Relaxed structures from a DFT study of B on C's site next to N on C's site in C (Fd-3m)

They can include metastable forms, forms that only their symmetry keeps from distorting, and reference structures, such as a clean host or a free molecule. Many lattices were held, and may come from another functional. Learned potentials proposed many of the starting structures, and made any amorphous part.

A supercell with the defect (1 B, 214 C and 1 N atoms, charge -1, net moment 1 μB), relaxed in HSE06:
216
Lattice="0 0 10.6793 0 -10.6793 0 10.6793 0 0" pbc="T T T"
C 4.006 -10.235 0.444
C 2.221 -8.46 0.444
C 5.787 -8.454 0.438
C 0.45 -6.672 0.441
C 4.004 -6.676 0.443
C 7.565 -6.677 0.438
C 2.229 -4.898 0.445
C 5.786 -4.894 0.443
C 9.345 -4.896 0.444
C 4.008 -3.119 0.445
C 7.57 -3.11 0.443
C 5.782 -1.34 0.441
C 0.463 -10.257 0.469
C 7.557 -10.264 0.451
C 9.374 -8.447 0.451
C 0.451 -3.126 0.452
C 9.367 -1.353 0.469
C 2.236 -1.341 0.452
C 6.678 -9.354 1.328
C 3.116 -9.347 1.336
C 10.244 -9.346 1.338
C 1.336 -7.567 1.335
C 4.896 -7.567 1.331
C 8.464 -7.568 1.328
C 3.116 -5.788 1.335
C 6.677 -5.786 1.331
C 10.236 -5.786 1.334
C 1.339 -4.012 1.338
C 4.898 -4.006 1.335
C 8.457 -4.006 1.336
C 3.122 -2.229 1.338
C 6.677 -2.226 1.335
C 8.456 -0.455 1.338
C 4.896 -0.447 1.334
C 10.237 -2.249 1.359
C 1.359 -0.448 1.359
C 2.239 -10.238 2.239
C 5.784 -10.233 2.224
C 9.346 -10.236 2.222
C 0.451 -8.461 2.229
C 4.005 -8.455 2.223
C 7.568 -8.458 2.215
C 2.226 -6.677 2.224
C 5.786 -6.676 2.22
C 9.343 -6.674 2.224
C 0.447 -4.899 2.227
C 4.006 -4.896 2.224
C 7.565 -4.895 2.223
C 2.228 -3.118 2.228
C 5.787 -3.116 2.224
C 9.348 -3.129 2.239
C 0.452 -1.341 2.237
C 4.009 -1.337 2.227
C 7.571 -1.341 2.229
C 1.341 -9.345 3.12
C 4.893 -9.346 3.113
C 8.456 -9.345 3.109
C 3.115 -7.566 3.114
C 6.676 -7.566 3.107
C 10.236 -7.566 3.113
C 1.336 -5.788 3.115
C 4.896 -5.786 3.112
C 8.456 -5.783 3.113
C 3.117 -4.006 3.116
C 6.676 -4.005 3.114
C 10.235 -4.012 3.122
C 1.338 -2.228 3.122
C 4.898 -2.226 3.115
C 8.456 -2.231 3.12
C 3.122 -0.446 3.122
C 6.676 -0.446 3.113
C 10.236 -0.446 3.117
C 0.446 -10.235 4.006
C 4.005 -10.235 4.007
C 7.564 -10.233 4
C 2.226 -8.455 4.006
C 5.783 -8.453 3.999
C 9.343 -8.454 4
C 0.444 -6.675 4.004
C 4.004 -6.675 4.003
C 7.563 -6.673 3.999
C 2.225 -4.896 4.006
C 5.785 -4.894 4.003
C 9.345 -4.895 4.007
C 0.446 -3.118 4.009
C 4.006 -3.115 4.006
C 7.565 -3.115 4.006
C 2.228 -1.336 4.009
C 5.785 -1.334 4.004
C 9.345 -1.336 4.005
C 3.112 -9.344 4.896
C 6.67 -9.342 4.887
C 10.233 -9.343 4.891
C 1.334 -7.564 4.894
C 4.892 -7.563 4.891
C 8.452 -7.56 4.887
C 3.114 -5.785 4.894
C 6.673 -5.782 4.891
C 10.233 -5.782 4.893
C 1.335 -4.005 4.898
C 4.895 -4.004 4.894
C 8.454 -4.002 4.896
C 3.116 -2.225 4.898
C 6.674 -2.224 4.894
C 10.235 -2.225 4.896
C 1.335 -0.445 4.896
C 4.892 -0.444 4.893
C 8.453 -0.443 4.891
C 2.221 -10.234 5.787
C 5.777 -10.231 5.776
C 9.341 -10.23 5.778
C 0.441 -8.451 5.782
C 3.999 -8.453 5.781
C 7.558 -8.448 5.773
C 2.222 -6.674 5.784
C 5.781 -6.671 5.78
C 9.342 -6.666 5.776
C 0.444 -4.893 5.786
C 4.004 -4.893 5.784
C 7.563 -4.888 5.781
C 2.224 -3.114 5.788
C 5.784 -3.112 5.784
C 9.344 -3.111 5.787
C 0.445 -1.334 5.785
C 4.003 -1.333 5.786
C 7.562 -1.331 5.782
C 1.328 -9.344 6.676
C 4.885 -9.341 6.667
C 8.444 -9.334 6.657
C 3.109 -7.564 6.674
C 6.668 -7.558 6.667
C 10.228 -7.553 6.661
C 1.333 -5.784 6.675
C 4.892 -5.782 6.673
C 8.451 -5.775 6.667
C 3.114 -4.004 6.676
C 6.674 -3.999 6.673
C 10.234 -4.001 6.678
C 1.333 -2.223 6.678
C 4.894 -2.223 6.675
C 8.454 -2.217 6.676
C 3.111 -0.444 6.678
C 6.663 -0.438 6.661
C 10.232 -0.443 6.67
C 7.54 -10.222 7.537
C 9.333 -8.43 7.538
C 0.433 -10.236 7.565
C 4 -10.233 7.564
C 2.218 -8.456 7.565
C 5.77 -8.451 7.552
C 0.439 -6.674 7.562
C 3.999 -6.673 7.563
C 7.561 -6.66 7.552
C 2.223 -4.895 7.565
C 5.783 -4.889 7.562
C 9.343 -4.89 7.564
C 0.443 -3.11 7.57
C 4.005 -3.112 7.565
C 7.566 -3.108 7.565
C 2.22 -1.333 7.57
C 5.784 -1.329 7.562
C 9.346 -1.322 7.565
C 6.657 -9.327 8.439
C 10.191 -9.338 8.42
C 8.437 -7.546 8.439
C 8.448 -0.401 8.42
C 3.11 -9.345 8.455
C 1.322 -7.574 8.454
C 4.887 -7.56 8.45
C 3.111 -5.786 8.454
C 6.67 -5.777 8.45
C 10.231 -5.783 8.454
C 1.336 -4.005 8.457
C 4.896 -4.001 8.454
C 8.455 -4 8.455
C 3.115 -2.226 8.457
C 6.684 -2.212 8.454
C 10.235 -2.216 8.465
C 1.326 -0.445 8.465
C 4.894 -0.442 8.454
N 9.245 -10.135 9.174
C 2.22 -10.236 9.347
C 5.784 -10.23 9.341
C 0.422 -8.469 9.347
C 4.001 -8.454 9.343
C 7.523 -8.413 9.311
C 2.219 -6.679 9.344
C 5.773 -6.663 9.343
C 9.34 -6.673 9.341
C 0.445 -4.895 9.345
C 4.005 -4.895 9.345
C 7.564 -4.891 9.343
C 2.237 -3.127 9.349
C 5.79 -3.108 9.344
C 9.347 -3.11 9.347
C 4.005 -1.335 9.345
C 7.579 -1.312 9.347
C 0.463 -1.353 9.373
C 1.325 -9.357 10.236
C 4.895 -9.344 10.232
B 8.445 -9.335 10.194
C 3.111 -7.568 10.233
C 6.661 -7.55 10.219
C 10.237 -7.562 10.24
C 1.337 -5.784 10.235
C 4.89 -5.78 10.231
C 8.454 -5.785 10.232
C 3.121 -4.011 10.235
C 6.678 -4.001 10.233
C 10.236 -4.006 10.236
C 1.358 -2.248 10.238
C 4.894 -2.227 10.235
C 8.467 -2.215 10.236
C 3.116 -0.447 10.236
C 6.672 -0.448 10.24
C 10.372 -0.583 10.379
